When lithium samarium iridium oxide (LiSm₂IrO₆) (space group P2₁/c, no. 14) is calculated with r2SCAN, the electric field gradient (EFG) Vzz at iridium nuclei is 24.5 ×10²¹ V/m² and the EFG asymmetry parameter η at the Ir site is 0.24.
We ran r2SCAN on ScMg₂Pt intermetallic (space group Cmcm, no. 63) and found that its electric field gradient (EFG) Vzz at platinum nuclei is -6.71 ×10²¹ V/m² and its EFG asymmetry parameter η at the Pt site is 0.06.
When lanthanum arsenide (La₃As₂) (space group R3̄m, no. 166) is calculated with r2SCAN+rVV10, the electric field gradient (EFG) Vzz at arsenic nuclei is 0.94 ×10²¹ V/m², the EFG asymmetry parameter η at the As site is 0.00, the As quadrupolar coupling constant CQ (absolute value) is 7.08 MHz and the highest nuclear quadrupole resonance frequency of arsenic is 3.54 MHz.
We ran r2SCAN on SrCaIr2N2 (space group P-4m2) and found that its electric field gradient (EFG) Vzz at iridium nuclei is -56.1 ×10²¹ V/m², its EFG asymmetry parameter η at the Ir site is 0.05, its Ir quadrupolar coupling constant CQ (absolute value) is 1106 MHz and its highest nuclear quadrupole resonance frequency of iridium is 553 MHz.
When Sc5Mg2Pd2Pt (space group P4/mbm) is calculated with r2SCAN, the electric field gradient (EFG) Vzz at platinum nuclei is 11.3 ×10²¹ V/m² and the EFG asymmetry parameter η at the Pt site is 0.00.
We ran r2SCAN+rVV10 on rubidium mercury iodide (RbHgI) (space group P4/nmm, no. 129) and found that its electric field gradient (EFG) Vzz at mercury nuclei is 1.47 ×10²¹ V/m² and its EFG asymmetry parameter η at the Hg site is 0.00.
We ran r2SCAN+rVV10 on Rb3AuTe2 (space group R-3c) and found that its electric field gradient (EFG) Vzz at gold nuclei is -50.7 ×10²¹ V/m² and its EFG asymmetry parameter η at the Au site is 0.00.
We ran r2SCAN on CaLaY intermetallic (space group P4/nmm, no. 129) and found that its electric field gradient (EFG) Vzz at calcium nuclei is -0.68 ×10²¹ V/m², its EFG asymmetry parameter η at the Ca site is 0.40, its Ca quadrupolar coupling constant CQ (absolute value) is 0.667 MHz, its highest nuclear quadrupole resonance frequency of calcium is 0.141 MHz, its electric field gradient (EFG) Vzz at lanthanum nuclei is -4.00 ×10²¹ V/m² and its EFG asymmetry parameter η at the La site is 0.41.
When V₄AuGa intermetallic (space group Cmmm, no. 65) is calculated with r2SCAN, the electric field gradient (EFG) Vzz at gold nuclei is -16.0 ×10²¹ V/m², the EFG asymmetry parameter η at the Au site is 0.02, the Au quadrupolar coupling constant CQ (absolute value) is 212 MHz and the highest nuclear quadrupole resonance frequency of gold is 106 MHz.
We ran r2SCAN on SrAu₄ intermetallic (space group I4/mmm, no. 139) and found that its electric field gradient (EFG) Vzz at gold nuclei is -18.2 ×10²¹ V/m² and its EFG asymmetry parameter η at the Au site is 0.20.
When praseodymium platinum antimonide (Pr₃Pt₃Sb₄) (space group I4̄3d, no. 220) is calculated with r2SCAN, the electric field gradient (EFG) Vzz at platinum nuclei is 0.53 ×10²¹ V/m² and the EFG asymmetry parameter η at the Pt site is 0.00.
When Fe₂Pt intermetallic (space group C2/m, no. 12) is calculated with r2SCAN, the electric field gradient (EFG) Vzz at platinum nuclei is -3.80 ×10²¹ V/m² and the EFG asymmetry parameter η at the Pt site is 0.64.
We ran r2SCAN on ScHfNb intermetallic (space group P4/nmm, no. 129) and found that its electric field gradient (EFG) Vzz at scandium nuclei is 0.73 ×10²¹ V/m², its EFG asymmetry parameter η at the Sc site is 0.00, its Sc quadrupolar coupling constant CQ (absolute value) is 3.89 MHz and its highest nuclear quadrupole resonance frequency of scandium is 0.834 MHz.
We ran r2SCAN on AuGaSn2 (space group R3m) and found that its electric field gradient (EFG) Vzz at gold nuclei is 1.29 ×10²¹ V/m², its EFG asymmetry parameter η at the Au site is 0.00, its Au quadrupolar coupling constant CQ (absolute value) is 17.0 MHz and its highest nuclear quadrupole resonance frequency of gold is 8.51 MHz.
When Ni3Pt4Al (space group I4/mmm) is calculated with r2SCAN, the electric field gradient (EFG) Vzz at platinum nuclei is 9.89 ×10²¹ V/m² and the EFG asymmetry parameter η at the Pt site is 0.71.
We ran r2SCAN+rVV10 on Hg₂Cr₂O₈·H₂O (space group C2/c, no. 15) and found that its electric field gradient (EFG) Vzz at mercury nuclei is -41.0 ×10²¹ V/m², its EFG asymmetry parameter η at the Hg site is 0.02, its Hg quadrupolar coupling constant CQ (absolute value) is 384 MHz and its highest nuclear quadrupole resonance frequency of mercury is 192 MHz.
When BaCaAuN (space group Cmcm) is calculated with r2SCAN, the electric field gradient (EFG) Vzz at gold nuclei is 10.8 ×10²¹ V/m², the EFG asymmetry parameter η at the Au site is 0.73, the Au quadrupolar coupling constant CQ (absolute value) is 143 MHz and the highest nuclear quadrupole resonance frequency of gold is 77.4 MHz.
We ran r2SCAN on TaRu₂Pt intermetallic (space group P4/mmm, no. 123) and found that its electric field gradient (EFG) Vzz at tantalum nuclei is -0.38 ×10²¹ V/m², its Ta quadrupolar coupling constant CQ (absolute value) is 29.1 MHz, its highest nuclear quadrupole resonance frequency of tantalum is 6.23 MHz, its electric field gradient (EFG) Vzz at ruthenium nuclei is -0.91 ×10²¹ V/m² and its EFG asymmetry parameter η at the Ru site is 0.79.
We ran r2SCAN on sodium mercury oxide (Na₂HgO₂) (space group I4/mmm, no. 139) and found that its electric field gradient (EFG) Vzz at mercury nuclei is -78.5 ×10²¹ V/m² and its EFG asymmetry parameter η at the Hg site is 0.00.
We ran r2SCAN on NiRu₄Ir₄ intermetallic (space group I4/mmm, no. 139) and found that its electric field gradient (EFG) Vzz at iridium nuclei is 4.31 ×10²¹ V/m², its EFG asymmetry parameter η at the Ir site is 0.25, its Ir quadrupolar coupling constant CQ (absolute value) is 85.1 MHz and its highest nuclear quadrupole resonance frequency of iridium is 43.0 MHz.
When MgHgP2O7 (space group P-1) is calculated with r2SCAN, the electric field gradient (EFG) Vzz at mercury nuclei is 31.3 ×10²¹ V/m² and the EFG asymmetry parameter η at the Hg site is 0.53.
When Mg₅Au intermetallic (space group P6̄2m, no. 189) is calculated with r2SCAN, the electric field gradient (EFG) Vzz at gold nuclei is -4.33 ×10²¹ V/m², the EFG asymmetry parameter η at the Au site is 0.00, the Au quadrupolar coupling constant CQ (absolute value) is 57.2 MHz and the highest nuclear quadrupole resonance frequency of gold is 28.6 MHz.
When Sc₆Rh₅Ir intermetallic (space group Cmmm, no. 65) is calculated with r2SCAN, the electric field gradient (EFG) Vzz at iridium nuclei is -0.39 ×10²¹ V/m², the EFG asymmetry parameter η at the Ir site is 0.04, the Ir quadrupolar coupling constant CQ (absolute value) is 7.74 MHz and the highest nuclear quadrupole resonance frequency of iridium is 3.87 MHz.
When Zr4AuZnC2 (space group P-6m2) is calculated with r2SCAN, the electric field gradient (EFG) Vzz at carbon nuclei is 0.07 ×10²¹ V/m².